DFT results

* Ir3Ga2Al [P4/mmm]: r2SCAN meta-GGA unsigned quadrupole coupling constant (QCC) of Al 0.773 MHz, Al NQR frequency ν_NQR (highest line) 0.232 MHz